amorphous mixed oxide of indium, gallium and zinc in the atomic proportions 1:3:2, Zn atom (bonded to 4 O at 1.94 to 2.06 Å), quenched structure 1, no defects; r²SCAN (remark: such values missed their lab check; a learned potential made the glass); ⁶⁷Zn quadrupolar coupling constant C_Q 18.9 MHz; quadrupolar asymmetry 0.44
amorphous InGaZnO$_4$ generated with a cooling rate of 3 K/ps, Zn atom (bonded to 4 O; 3.51 Å from the defect) at an O vacancy holding one H (charge -1; as H on metal; the missing O was bonded to 1 Ga and 3 Zn; nearest metals Zn at 2.0 Å, Ga at 2.0 Å, In at 2.1 Å, Zn at 2.8 Å and Ga at 2.9 Å); LAK on r2SCAN geometries (remark: such values missed their lab check; a learned potential made the glass; metals trap two of the electrons, and in HSE06 such forms are almost never as stable as charge +1; the sign means little, as η is near 1); ⁶⁷Zn quadrupolar coupling constant C_Q 15.5 MHz
amorphous InZnO_x (In/Zn = 1/5), Zn atom (bonded to 3 O; to 4 O without the defect; 3.43 Å from the defect) at an O vacancy holding one H (charge -1; as H on metal; the missing O was bonded to 4 Zn; nearest metals Zn at 1.8 Å, Zn at 1.9 Å, Zn at 2.2 Å, Zn at 2.8 Å and Zn at 3.4 Å); HSE06 on r2SCAN geometries (remark: such values missed their lab check; a learned potential made the glass; it may ionize in a larger cell; metals trap two of the electrons, and in HSE06 such forms are almost never as stable as charge +1; the sign means little, as η is near 1); ⁶⁷Zn quadrupolar coupling constant C_Q 17.2 MHz
amorphous In-Ga-Zn oxide (In:Ga:Zn = 5:1:3), Zn atom (bonded to 4 O; 2.95 Å from the defect) at an O vacancy holding one H (charge +1; as H on metal; the missing O was bonded to 1 Ga and 2 Zn; nearest metals Ga at 1.8 Å, Zn at 2.0 Å, Zn at 2.3 Å, Zn at 2.9 Å and Zn at 3.2 Å); HSE06 on r2SCAN geometries (remark: such values missed their lab check; a learned potential made the glass); ⁶⁷Zn quadrupolar coupling constant C_Q 25.7 MHz
amorphous GaZnO_x (Ga/Zn = 1/1), Zn atom (neighbours O at 1.99, 2.05, 2.06 and 2.21 Å; H at 1.72 Å; nearest metal Zn at 2.91 Å; 1.72 Å from the defect) at interstitial H (charge -1; as H on metal; nearest metals Zn at 1.7 Å, Zn at 1.8 Å, Ga at 2.5 Å, Zn at 3.1 Å and Ga at 3.3 Å); HSE06 on r2SCAN geometries (remark: such values missed their lab check; a learned potential made the glass; usually not the lowest form at this charge); ⁶⁷Zn quadrupolar coupling constant C_Q 24.3 MHz; quadrupolar asymmetry 0.11
amorphous mixed oxide of indium, gallium and zinc in the atomic proportions 1:3:6, Zn atom (bonded to 5 O; 2.65 Å from the defect) at an O vacancy holding one H (charge +1; as H on metal; the missing O was bonded to 1 Ga and 2 Zn; nearest metals Ga at 1.8 Å, Zn at 1.9 Å, Zn at 2.3 Å, Zn at 2.6 Å and Ga at 3.3 Å); LAK on r2SCAN geometries (remark: such values missed their lab check; a learned potential made the glass); ⁶⁷Zn quadrupolar coupling constant C_Q 24.2 MHz
amorphous mixed oxide of indium, gallium and zinc in the atomic proportions 4:2:3, Zn atom (bonded to 4 O; 3.05 Å from the defect) at interstitial H (charge -1; as H on metal; nearest metals In at 1.8 Å, Zn at 2.3 Å, In at 2.8 Å, Zn at 3.0 Å and Zn at 3.1 Å); HSE06 on r2SCAN geometries (remark: such values missed their lab check; a learned potential made the glass; usually not the lowest form at this charge); ⁶⁷Zn quadrupolar coupling constant C_Q 30.1 MHz
amorphous InZnO_x (In/Zn = 1/3), Zn atom (bonded to 4 O at 1.93 to 2.07 Å), quenched structure 2, no defects; r²SCAN (remark: such values missed their lab check; a learned potential made the glass); ⁶⁷Zn quadrupolar coupling constant C_Q 22.1 MHz; quadrupolar asymmetry 0.40